Simulation summary

r2SCAN+rVV10 predicts that the band of the symmetric Ge-H stretch of GeH3 bonded to Ge (one mode per cell) at the reacting site after the step Ge2H6(g) → Ge2H5* + H* (at two bonded surface atoms (bare Si and bare Si)) on otherwise hydrogen-terminated Si(110) surface (1.3 nm² cell) (remark: the product may have lower forms) has a harm. freq. of 2128 cm-1, a 0→1 transition wavenumber (Morse oscillator estimate) of 2051 cm-1 and an ω_harm (D in place of H) of 1509 cm-1.
HISS predicts that interstitial O near the interface of amorphous Al2O3 on amorphous In3GaZn2O8 (2.2 Å into the amorphous Al2O3 from interface 1, bonded to 1 Al + 1 In + 1 O at charge +2, bonded to 2 Al + 1 In at charge -2) (remark: one site in one model; not converged with the cell's size; the same calculation in HSE06 missed its lab check) has a (0/-1) charge transition level above the a-In3GaZn2O8 VBM of 2.35 eV.
r2SCAN with HSE06 band edges gives iron replacing yttrium (FeY) in bixbyite yttrium sesquioxide (on the 8a site with 6 O neighbours at a mean 2.28 Å, in the growth that favours it most, with chemical potentials relative to the elements of -2.75 eV for Fe and -8.04 eV for Y) (remark: not checked against measurements) a midgap formation energy of 1.23 eV.
PBE0-D3(BJ)/SMD//B3LYP-D4 predicts that the aqueous cleavage of the Sc-O bond of Sc(OH)2(H2O)-OSi(OH)3 (a cluster model of a silicate of Sc) by water (3 further explicit waters, in pure water, hydrolysis) (remark: this method missed its lab check; includes the metal's uptake of water; the metal may hold too few waters; forms with a further bridge, which can be much lower, were left out) has a G_rel of the reactant complex (RC) at 25 °C, with the infinitely separated reactants set to zero of -42.7 kJ/mol, an activation free energy ΔG‡ for breaking the Sc-O bond at 25 °C (referenced to infinitely separated reactants) of 3.2 kJ/mol and a ΔG of the product complex vs. separated reactants (25 °C) of -24.3 kJ/mol.
ωB97X-D3(BJ) gives the transition state of the gas-phase protolysis Rh(hfac)(CO)2 + CH3CH(CH3)OH → Rh(CH3CH(CH3)O)(CO)2 + Hhfac (singlet path; Hhfac: hexafluoroacetylacetone (enol), hfac: hexafluoroacetylacetonate) a forming H–O bond length of 1.72 Å and a Mayer bond order of the forming H-O bond of 0.11.
r2SCAN ΔSCF on r2SCAN+rVV10 geometries predicts that an O atom (bonded to C, and to Ru of the surface; one of 4 alike) of intact adsorbed dicobalt hexacarbonyl tert-butylacetylene on clean Ru(0001) (coverage 0.63 per nm²) (remark: not checked against measurements; partly dissociated, with a bond stretched by over 18%) has a ΔE_B(O 1s) + Φ(adsorbate-free surface), relative to gaseous Co2(CO)6(HC≡CtBu), O bonded to C of -3.74 eV, an initial-state part of the O 1s shift (relative to O bonded to C in gaseous CCTBA, after adding the adsorbate-free surface's work function) of -0.72 eV and a final-state (screening) part of the O 1s shift (relative to O bonded to C in gaseous CCTBA, after adding the adsorbate-free surface's work function) of -3.02 eV.
DFT (r2SCAN) predicts that a Ga atom (bonded to 4 O; 2.64 Å from the defect) at an O vacancy holding two H (charge 0; as two H on metals; the missing O was bonded to 1 In, 1 Ga and 1 Zn; nearest metals Ga at 1.7 Å, Zn at 2.1 Å, In at 2.3 Å, Ga at 3.3 Å and Ga at 3.7 Å) in amorphous In-Ga-Zn oxide (In:Ga:Zn = 1:4:1) (remark: not checked against measurements; a learned potential made the glass; with the core hole its sign may differ) has an initial-state Ga 1s core-level binding energy shift relative to the Ga average in the defect-free film of 0.02 eV and an initial-state contribution to the Ga 1s binding energy shift, referenced to the same atom with no defect present of 0.16 eV.
LDA on PBEsol geometries predicts that amorphous Ru54Al36N10 (a-Ru54Al36N10) (melt-quenched) (remark: a learned potential made the glass) has a DOS at the Fermi level of 0.70 states/(eV atom).
DFT (r2SCAN) gives zinc telluride (space group F-43m, cubic) (in tension along [110], other stresses relaxed) a length of the most stretched Zn–Te bond at 0% tensile strain of 2.648 Å, a length of the most stretched Zn–Te bond at 1% tensile strain of 2.656 Å, a length of the most stretched Zn–Te bond at 2.5% tensile strain of 2.667 Å, a length of the most stretched Zn–Te bond at 5% tensile strain of 2.689 Å, a length of the most stretched Zn–Te bond at 7.5% tensile strain of 2.715 Å and a length of the most stretched Zn–Te bond at 10% tensile strain of 2.742 Å.
HSE06 on r2SCAN+rVV10 geometries predicts that antipolar Pbca-Hf0.75Zr0.25O2 with 3.12% of the host cations replaced by calcium and 1.56% of the oxygen sites left vacant to compensate (stress-free, one quasi-random Hf23Zr8CaO63 cell) (remark: not checked against measurements) has a highest occupied energy level vs. that of the polar Pca2_1 polymorph, aligned on the anions of -0.11 eV and a ΔE_C relative to the polar Pca21 phase (aligned at the anions) of 0.31 eV.
hybrid DFT (HSE06) predicts that P on Si's site near the interface of SiO2 on Si(001) (model 3) (1.5 Å into the amorphous SiO2 from interface 2, at a site bonded to 4 O, Fermi level at the VBM of Si, against black P and Si) (remark: one site in one model; includes a wider rearrangement of the stack; not converged with the cell's size; not checked against measurements) has a defect formation energy E_f for q = -1 of 5.76 eV.
hybrid DFT (HSE06) gives a carbon interstitial (C_i) in rhombohedral perovskite lanthanum aluminium oxide (with the pure elements as reservoirs) (remark: a lower state may be missing; not checked against measurements) an E_f(q = -2, E_F = E_VBM) of 15.19 eV.
DFT (PBEsol) predicts that nitrogen displaced off-center from the copper lattice site in Cu2Al3 (space group P-3m1, trigonal) (remark: not checked against measurements; a lower pair with a displaced host atom isn't counted) has a formation energy relative to the most stable N site in the extreme Cu-rich limit, where a native defect has zero formation energy of 0.09 eV.
DFT (r2SCAN) predicts that F on As's site in luzonite Ga3AlAs4 (space group P-43m) (an ordered alloy) has a nearest-neighbour distance d_NN of F (neighbour: Al), charge +2 of 1.74 Å, a displacement of F from the lattice site in charge state +2 of 0.62 Å, a nearest-neighbour distance d_NN of F (neighbour: Al), charge 0 of 1.79 Å, a displacement of F from the lattice site in charge state 0 of 1.20 Å, a nearest-neighbour distance d_NN of F (neighbour: Al), charge -2 of 1.71 Å and a displacement of F from the lattice site in charge state -2 of 1.18 Å.
r2SCAN on HSE06 geometries gives the aluminum–tantalum complex (AlHf–TaHf) in ferroelectric orthorhombic hafnium(IV) oxide (charge -1, spin 1/2, about C1 symmetry, nucleus: O with 1 Al at 2.04 Å, 2 Hf at 2.15 to 2.28 Å and 1 Ta at 2.26 Å, 2.26 Å from the atom with the most spin) (remark: the electron may be partly the host's own; in a test radical the isotropic part was over 25% off the all-electron value) an isotropic part of the ¹⁷O hyperfine tensor of -4.33 MHz and a ¹⁷O anisotropic hfi parameter (A∥ − a)/2 of -3.94 MHz.
DFT (r2SCAN) gives an Al vacancy near the interface of Al2O3 on Al0.25Ga0.75N(0001) (6.0 Å into the Al0.25Ga0.75N from interface 1, the Ga face, (0001), of Al0.25Ga0.75N against Al2O3, at a site bonded to 4 N, Fermi level at the VBM of Al0.25Ga0.75N, against fcc Al) (remark: one site in one model; not checked against measurements) a defect formation energy E_f for q = 0 of 9.41 eV, a defect formation energy E_f for q = -1 of 10.52 eV, a defect formation energy E_f for q = -2 of 12.08 eV and a defect formation energy E_f for q = -3 of 14.07 eV.